DFT results

We ran GAM on Ba₂InSnAs in P2₁/m and found that its formation energy is -0.5 eV/atom.

We ran MACE-MPA-0 (machine-learned potential) on Ti2CrPt9 in P4/mmm and found that its bulk modulus is 244 GPa.

We ran LDA on SnZnGe₂O₆ in R3 and found that its calculated smallest direct gap is 2.485 eV.

When Au₇Ag₂ in P3̄1m is calculated with SevenNet-l3i5 (machine-learned potential), the shear modulus (Hill average) is 14.17 GPa, the Young's modulus (Hill average) is 40.96 GPa, the elastic constant C11 is 156.3 GPa, the elastic constant C12 is 120.6 GPa, the elastic constant C13 is 108.7 GPa and the elastic constant C33 is 136.4 GPa.

We ran SevenNet-l3i5+D3(BJ) (machine-learned potential) on InSnSe in R-3m and found that its lowest optical phonon at the zone centre (negative if imaginary) is 26.22 cm⁻¹.

When InAl₂P₃ in Imm2 is calculated with GGA-PBEsol, the transverse speed of sound in a polycrystal is 3.515 km/s and the elastic Debye temperature is 416.6 K.

When La₃YLu₂O₉ in P3m1 is calculated with GGA-PBEsol, the volume is 14 Å³/atom.

When Au₅Pt in P6̄2m is calculated with GGA-PBEsol, the volume is 17 Å³/atom.